cubic AlN in F4̄3m, Bi on N's site at the intrinsic stacking fault on (111), charge state 0 by r2SCAN (VASP) => Bader charge of Bi (on the site nearest the fault plane) -2.1 e, shortest Bi-Al distance (on the site nearest the fault plane) 2.378 Å, displacement of Bi off its site (on the site nearest the fault plane) 0.04 Å, Bader charge of Bi (far from the fault) -2.0 e, shortest Bi-Al distance (far from the fault) 2.372 Å, displacement of Bi off its site (far from the fault) 0.02 Å
RhAl in Pm-3m, Bi migration by the vacancy mechanism, on Rh's site, paired with a vacancy of Rh by DFT-r2SCAN => Bader charge of Bi (at the transition state) -0.73 e, magnetic moment of Bi (at the transition state) 0 μB, relaxation volume (at the transition state) 20.0 Å³, shortest Bi-Al distance (at the transition state) 2.71 Å, shortest Bi-Rh distance (at the transition state) 2.91 Å
cubic WN in Pm3̄m, Biᵢ migration by DFT-r2SCAN => Bader charge of Bi (in the lowest state) 1.11 e, magnetic moment of Bi (in the lowest state) 0 μB, relaxation volume (in the lowest state) 19.0 Å³, shortest Bi-N distance (in the lowest state) 2.21 Å